First-principles data

Calculations on the removal of one surface atom as MgF2(g) on MgO(111) (fluorinated, initial bridging F: 13.1 nm⁻², O replaced: 2.2 nm⁻², 2 F added per O removed) (cell area 0.92 nm²) with rev-vdW-DF2//r2SCAN+rVV10 (remark: not checked against measurements; a rebuilt layer, which a real surface needn't reach; an upper bound) yield a removal energy (at the easiest site found, with any ligands taken from the surface) of 3.20 eV.

With HSE06//r2SCAN+rVV10, we obtain for the removal of one surface atom as GaF3(g) on initially bare GaN(10-10), after adsorbing 12.2 F per nm² (0.99 nm² cell) (remark: not checked against measurements; a rebuilt layer, which a real surface needn't reach; an upper bound) a removal energy (at the easiest site found, with any ligands taken from the surface) of 3.44 eV.

Calculations on the removal of one surface atom as SiF3(g) on initially bare Si0.5Ge0.5(100), with buckled dimers (p(2×2)), after adsorbing 6.5 F per nm² (cell area 1.23 nm²) with rev-vdW-DF2//r2SCAN+rVV10 (remark: not checked against measurements; a rebuilt layer, which a real surface needn't reach; an upper bound; one random arrangement of the alloy) yield a removal energy (at the easiest site found, with any ligands taken from the surface) of 2.88 eV.

With HSE06//r2SCAN+rVV10, we obtain for the removal of one surface atom as PCl3(g) on clean (110) surface of InP following HCl adsorption to a coverage of 2.0 molecules/nm² (cell area 1.47 nm²) (remark: not checked against measurements; an upper bound) a removal energy (at the easiest site found, with any ligands taken from the surface) of 5.05 eV.

With RPBE//r2SCAN+rVV10, we obtain for the removal of one surface atom as H2O(g) on rearranged model of OH-containing a-InGaZnO₄ with HCl adsorbed at an areal density of 6.9 nm⁻² (cell area 1.16 nm²) (remark: not checked against measurements; a rebuilt layer, which a real surface needn't reach; an upper bound; one patch of a glass that a learned potential made) a removal energy (at the easiest site found, with any ligands taken from the surface) of 0.55 eV.

With rev-vdW-DF2//r2SCAN+rVV10, we obtain for the removal of one surface atom as CuO(g) on initially bare Cu(110), after adsorbing 11.2 O per nm² (0.72 nm² cell) (remark: not checked against measurements; a rebuilt layer, which a real surface needn't reach; an upper bound; r2SCAN+rVV10's magnetism here may be an artefact) a removal energy (at the easiest site found, with any ligands taken from the surface) of 5.78 eV.

Calculations on the removal of one surface atom as HfF4(g) on restructured fluorinated (-111)-oriented monoclinic HfO₂ surface with F, after exchanging 4.6 × 10¹⁴ O atoms/cm² for 2 F apiece (cell area 1.31 nm²) with r2SCAN+rVV10 (remark: not checked against measurements; a rebuilt layer, which a real surface needn't reach; an upper bound) yield a removal energy (at the easiest site found, with any ligands taken from the surface) of 3.03 eV.

With r2SCAN+rVV10, we obtain for the removal of one surface atom as TiCl(g) on TiN(111), with a full layer of O in the places of the next N, after adsorbing 3.2 Cl per nm² (cell area 0.93 nm²) (remark: not checked against measurements; a rebuilt layer, which a real surface needn't reach; an upper bound) a removal energy (at the easiest site found, with any ligands taken from the surface) of 7.80 eV.

With RPBE//r2SCAN+rVV10, we obtain for the removal of one surface atom as CO(g) on diamond (100) surface, initially bare with (2×1) symmetric dimers, with 1.0 × 10¹⁴ O atoms/cm² adsorbed (cell area 1.01 nm²) (remark: not checked against measurements; an upper bound; its electronic state is in doubt; r2SCAN+rVV10's magnetism here may be an artefact) a removal energy (at the easiest site found, with any ligands taken from the surface) of 3.35 eV.

With RPBE//r2SCAN+rVV10, we obtain for the removal of one surface atom as NH3(g) on AlN(10-10), with one NH2 on each top Al and one H on each top N, after adsorbing 4.3 HCl per nm² (cell area 0.93 nm²) (remark: not checked against measurements; an upper bound) a removal energy (at the easiest site found, with any ligands taken from the surface) of 0.13 eV.

Calculations on the removal of one surface atom as Mo(g) on initially clean Mo(100) after adsorption of 10.1 Cl atoms per nm² (cell area 0.79 nm²) with r2SCAN+rVV10 (remark: not checked against measurements; an upper bound; r2SCAN+rVV10's magnetism here may be an artefact) yield a removal energy (at the easiest site found, with any ligands taken from the surface) of 6.61 eV.

Calculations on the removal of one surface atom as SiH(g) on Si(100)-(2×1), with one OH and one H on each dimer, and every OH on the same side of the row (1.18 nm² cell) with RPBE//r2SCAN+rVV10 (remark: not checked against measurements; an upper bound) yield a removal energy (at the easiest site found, with any ligands taken from the surface) of 5.98 eV.

Calculations on the removal of one surface atom as AlO(g) on initially bare RuAl(110), after adsorbing 12.0 O per nm² (1.00 nm² cell) with r2SCAN+rVV10 (remark: not checked against measurements; a rebuilt layer, which a real surface needn't reach; an upper bound; r2SCAN+rVV10's magnetism here may be an artefact; this coverage is unstable against its neighbours, or a lower structure was missed) yield a removal energy (at the easiest site found, with any ligands taken from the surface) of 8.49 eV.

Calculations on the removal of one surface atom as GeH4(g) on Ge(100) slab with H surface coverage of 9.4 atoms per square nanometre, built from the bare p(2×2) surface with buckled dimers (cell area 1.28 nm²) with rev-vdW-DF2//r2SCAN+rVV10 (remark: not checked against measurements; a rebuilt layer, which a real surface needn't reach; an upper bound) yield a removal energy (at the easiest site found, with any ligands taken from the surface) of 2.95 eV.

Calculations on the removal of one surface atom as SiF4(g) on 4H-SiC(0001), with one H on each top Si atom, after replacing 9.2 H per nm² by F (cell area 0.98 nm²) with rev-vdW-DF2//r2SCAN+rVV10 (remark: not checked against measurements; a rebuilt layer, which a real surface needn't reach; an upper bound; on the hexagonally stacked one of this polytype's two terraces) yield a removal energy (at the easiest site found, with any ligands taken from the surface) of 8.69 eV.

Calculations on the removal of one surface atom as Al(g) on initially clean Al(111) after adsorption of 3.6 I atoms per nm² (cell area 0.83 nm²) with r2SCAN+rVV10 (remark: not checked against measurements; an upper bound) yield a removal energy (at the easiest site found, with any ligands taken from the surface) of 4.06 eV.

With rev-vdW-DF2//r2SCAN+rVV10, we obtain for the removal of one surface atom as RuO3(g) on initially bare Ru(0001), after adsorbing 5.3 O per nm² (0.76 nm² cell) (remark: not checked against measurements; an upper bound) a removal energy (at the easiest site found, with any ligands taken from the surface) of 8.92 eV.

With RPBE//r2SCAN+rVV10, we obtain for the removal of one surface atom as SiBr4(g) on siloxane-bridged α-quartz SiO₂(0001) with 7.0 HBr/nm² adsorbed on the bare surface (cell area 1.44 nm²) (remark: not checked against measurements; a rebuilt layer, which a real surface needn't reach; an upper bound) a removal energy (at the easiest site found, with any ligands taken from the surface) of -0.10 eV.

Calculations on the removal of one surface atom as Ag(g) on initially clean Ag(100) after adsorption of 0.8 Cl atoms per nm² (cell area 1.33 nm²) with RPBE//r2SCAN+rVV10 (remark: not checked against measurements; an upper bound) yield a removal energy (at the easiest site found, with any ligands taken from the surface) of 2.19 eV.

Calculations on the removal of one surface atom as WF6(g) on initially bare W(110), after adsorbing 10.6 F per nm² (0.85 nm² cell) with rev-vdW-DF2//r2SCAN+rVV10 (remark: not checked against measurements; an upper bound) yield a removal energy (at the easiest site found, with any ligands taken from the surface) of 5.73 eV.

With HSE06//r2SCAN+rVV10, we obtain for the removal of one surface atom as AlCl3(g) on initially clean (0001) facet of α-phase Al₂O₃ with HCl adsorbed to a surface density of 7.3 × 10¹⁴ molecules/cm² (cell area 1.37 nm²) (remark: not checked against measurements; a rebuilt layer, which a real surface needn't reach; an upper bound) a removal energy (at the easiest site found, with any ligands taken from the surface) of 0.64 eV.

With rev-vdW-DF2//r2SCAN+rVV10, we obtain for the removal of one surface atom as NH3(g) on β-Si3N4(0001) with 6.0 F and 6.0 NH per nm², after adsorbing 1.3 HF per nm² (1.50 nm² cell) (remark: not checked against measurements; a rebuilt layer, which a real surface needn't reach; an upper bound) a removal energy (at the easiest site found, with any ligands taken from the surface) of 1.02 eV.

Calculations on the removal of one surface atom as Co(g) on initially bare CoSi2(111), ending in a Si-Co-Si trilayer, after adsorbing 16.4 F per nm² (cell area 1.10 nm²) with rev-vdW-DF2//r2SCAN+rVV10 (remark: not checked against measurements; a rebuilt layer, which a real surface needn't reach; an upper bound; r2SCAN+rVV10's magnetism here may be an artefact) yield a removal energy (at the easiest site found, with any ligands taken from the surface) of 5.31 eV.

With RPBE//r2SCAN+rVV10, we obtain for the removal of one surface atom as LaBr3(g) on reconstructed hydroxylated hexagonal La₂O₃(0001) (OH-terminated) with 10.0 OH/nm² replaced by Br (cell area 1.20 nm²) (remark: not checked against measurements; a rebuilt layer, which a real surface needn't reach; an upper bound) a removal energy (at the easiest site found, with any ligands taken from the surface) of 1.87 eV.

With RPBE//r2SCAN+rVV10, we obtain for the removal of one surface atom as ZnCl2(g) on HCl/wz-ZnO(10-10) adsorption system (6.0 molecules nm⁻², initially bare surface) (cell area 1.34 nm²) (remark: not checked against measurements; an upper bound) a removal energy (at the easiest site found, with any ligands taken from the surface) of 0.50 eV.

With r2SCAN+rVV10, we obtain for the removal of one surface atom as Ni(g) on initially clean NiAl(110) after adsorption of 13.0 Cl atoms per nm² (cell area 0.92 nm²) (remark: not checked against measurements; a rebuilt layer, which a real surface needn't reach; an upper bound; r2SCAN+rVV10's magnetism here may be an artefact) a removal energy (at the easiest site found, with any ligands taken from the surface) of 5.09 eV.

Calculations on the removal of one surface atom as Pt(g) on initially clean Pt(111) after adsorption of 1.2 I atoms per nm² (cell area 0.80 nm²) with RPBE//r2SCAN+rVV10 (remark: not checked against measurements; an upper bound; r2SCAN+rVV10's magnetism here may be an artefact) yield a removal energy (at the easiest site found, with any ligands taken from the surface) of 5.57 eV.

With r2SCAN+rVV10, we obtain for the removal of one surface atom as Rh(g) on initially bare Rh(111), after adsorbing 12.1 H per nm² (0.75 nm² cell) (remark: not checked against measurements; an upper bound; its electronic state is in doubt; r2SCAN+rVV10's magnetism here may be an artefact) a removal energy (at the easiest site found, with any ligands taken from the surface) of 7.05 eV.

Calculations on the removal of one surface atom as InF3(g) on In₂O₃(111) (bixbyite phase, fluorinated, 3.4 μ-F/nm²) + 0.6 adsorbed HF/nm² (cell area 1.78 nm²) with rev-vdW-DF2//r2SCAN+rVV10 (remark: not checked against measurements; an upper bound) yield a removal energy (at the easiest site found, with any ligands taken from the surface) of 5.89 eV.

Calculations on the removal of one surface atom as H2O(g) on hydroxylated β-Ga₂O₃(010) slab with terminal and bridging OH densities of 5.8 and 5.8 nm⁻², respectively, plus 4.4 adsorbed HCl per nm² (cell area 1.37 nm²) with r2SCAN+rVV10 (remark: not checked against measurements; an upper bound) yield a removal energy (at the easiest site found, with any ligands taken from the surface) of 0.70 eV.